{"formula": "ordered GaAs0.5Sb0.5", "sg": "R3m", "case": "+2% isotropic strain within the (10-10) plane", "measured": "unstrained GaAs0.5Sb0.5 (alloy, F-43m): band gap 0.81 eV", "xc": "DFT-r2SCAN", "remark": "doubtful: so small a gap may close between the k-points", "calculated bandgap [eV]": 0.02}
{"formula": "In3AlN2As2", "sg": "P3m1", "xc": "DFT-PBEsol", "remark": "doubtful: the cell is unstable against strain in DFT", "shear modulus (VRH average) [GPa]": 18.28, "E_VRH [GPa]": 50.91, "elastic constant C11 [GPa]": 88.77, "elastic constant C12 [GPa]": 65.68, "elastic constant C13 [GPa]": 68.24, "elastic constant C33 [GPa]": 154.2}
{"formula": "AlScHgSe2Te2", "sg": "C2", "xc": "DFT-HSE06", "mean distance d_avg of the 4 nearest atoms from the Sc site [Å]": 2.691}
{"formula": "Zr4Se2TeS5", "sg": "Cm", "xc": "SCAN+rVV10", "calculated bandgap [eV]": 0.58}